{"compound": "orthorhombic Sc₃P₂", "space_group": "Pnma", "system": "antimony-on-phosphorus substitution (7-fold site), 1 in 16", "method": "PBEsol", "substitutional energy [eV]": 1.8}
{"compound": "YCuSTe", "space_group": "P21/c", "method": "SevenNet-0+D3(BJ) (machine-learned potential)", "formation energy per atom [eV atom⁻¹]": -1.2}
{"compound": "rhombohedral IrPt₃Ni₃", "space_group": "R3̄", "method": "HISS", "net magnetic moment μ [μB per atom]": 0.8}
{"compound": "monoclinic Be₂Sn₂PAs₃", "space_group": "C2", "system": "lead-on-tin substitution, 6.25% Pb", "method": "r²SCAN+rVV10+SOC", "calculated largest spacing between adjacent energy levels near the Fermi level [eV]": 0.764, "calculated ε(lowest unoccupied) − ε(highest occupied) [eV]": 0.764}